Simulation summary

rev-vdW-DF2 gives SiO on Al/Ir-terminated IrAl(110) (remark: this method missed its lab check on binding energies; a pose that displaces a surface atom is lower) a harmonic ΔG_ads at 200 °C, 10 Pa of -1.59 eV, a harmonic ΔG_ads at 300 °C, 10 Pa of -1.36 eV and a harmonic ΔG_ads at 400 °C, 10 Pa of -1.12 eV. r²SCAN+rVV10//rev-vdW-DF2 predicts that Al(hfac)(CH3)2 adsorbed on Cu(111) (hfac: hexafluoroacetylacetonate) (remark: the same calculation in rev-vdW-DF2 missed its lab check on binding energies) has a harmonic ΔG_ads at 200 °C, 10 Pa of 0.52 eV, a harmonic ΔG_ads at 300 °C, 10 Pa of 0.79 eV and a harmonic ΔG_ads at 400 °C, 10 Pa of 1.06 eV. optB88-vdW//rev-vdW-DF2 gives the cyclo[C(CH2CH3)CH2CH2CHCHCH] surface species on ruthenium (10-15) (remark: the same calculation in rev-vdW-DF2 missed its lab check on binding energies) a harmonic ΔG_ads at 200 °C, 10 Pa of -1.71 eV, a harmonic ΔG_ads at 300 °C, 10 Pa of -1.42 eV and a harmonic ΔG_ads at 400 °C, 10 Pa of -1.13 eV. RPBE//rev-vdW-DF2 gives WI3* on Si-terminated t-WSi2(112) (remark: the same calculation in rev-vdW-DF2 missed its lab check on binding energies) a harmonic ΔG_ads at 200 °C, 10 Pa of -2.92 eV, a harmonic ΔG_ads at 300 °C, 10 Pa of -2.62 eV and a harmonic ΔG_ads at 400 °C, 10 Pa of -2.33 eV. optB88-vdW//rev-vdW-DF2 gives RhF6 adsorbed on Al/Rh-terminated RhAl(110) (remark: the same calculation in rev-vdW-DF2 missed its lab check on binding energies; some starts fell apart, so it may be short-lived) a harmonic ΔG_ads at 200 °C, 10 Pa of -4.58 eV, a harmonic ΔG_ads at 300 °C, 10 Pa of -4.35 eV and a harmonic ΔG_ads at 400 °C, 10 Pa of -4.12 eV. optB88-vdW//rev-vdW-DF2 predicts that N2 adsorbed on Si-terminated MnP-type RhSi(011) (axes b < a < c) (remark: the same calculation in rev-vdW-DF2 missed its lab check on binding energies) has a harmonic ΔG_ads at 200 °C, 10 Pa of 0.72 eV, a harmonic ΔG_ads at 300 °C, 10 Pa of 0.88 eV and a harmonic ΔG_ads at 400 °C, 10 Pa of 1.05 eV. rev-vdW-DF2 gives surface-bound Al(C2H5)2Cl on aluminum-terminated RuAl(100) (remark: this method missed its lab check on binding energies) a harmonic ΔG_ads at 200 °C, 10 Pa of -0.48 eV, a harmonic ΔG_ads at 300 °C, 10 Pa of -0.18 eV and a harmonic ΔG_ads at 400 °C, 10 Pa of 0.11 eV. optB88-vdW//rev-vdW-DF2 predicts that Al(iPr-amd)I2 adsorbed on Al-terminated θ-CuAl2(001) (iPr-amd: N,N'-diisopropylacetamidinate) (remark: the same calculation in rev-vdW-DF2 missed its lab check on binding energies; some starts fell apart, so it may be short-lived) has a harmonic ΔG_ads at 200 °C, 10 Pa of 0.25 eV, a harmonic ΔG_ads at 300 °C, 10 Pa of 0.62 eV and a harmonic ΔG_ads at 400 °C, 10 Pa of 0.97 eV. rev-vdW-DF2 predicts that I2 adsorbed on Si-terminated NiSi2(111) (remark: this method missed its lab check on binding energies) has a harmonic ΔG_ads at 200 °C, 10 Pa of 0.19 eV, a harmonic ΔG_ads at 300 °C, 10 Pa of 0.42 eV and a harmonic ΔG_ads at 400 °C, 10 Pa of 0.65 eV. r²SCAN+rVV10//rev-vdW-DF2 predicts that AlF3 on Al/Co-terminated CoAl(110) (remark: the same calculation in rev-vdW-DF2 missed its lab check on binding energies; the slab's lower magnetic state isn't used) has a harmonic ΔG_ads at 200 °C, 10 Pa of -0.78 eV, a harmonic ΔG_ads at 300 °C, 10 Pa of -0.53 eV and a harmonic ΔG_ads at 400 °C, 10 Pa of -0.28 eV. RPBE//rev-vdW-DF2 predicts that the CH3C(O)NCH2/Ni(111) adsorption system (remark: the same calculation in rev-vdW-DF2 missed its lab check on binding energies) has a harmonic ΔG_ads at 200 °C, 10 Pa of 0.61 eV, a harmonic ΔG_ads at 300 °C, 10 Pa of 0.91 eV and a harmonic ΔG_ads at 400 °C, 10 Pa of 1.20 eV. optB88-vdW//rev-vdW-DF2 predicts that SiH2I2 on Ru/Si-terminated RuSi(110) (CsCl prototype) (remark: the same calculation in rev-vdW-DF2 missed its lab check on binding energies) has a harmonic ΔG_ads at 200 °C, 10 Pa of -0.44 eV, a harmonic ΔG_ads at 300 °C, 10 Pa of -0.18 eV and a harmonic ΔG_ads at 400 °C, 10 Pa of 0.09 eV.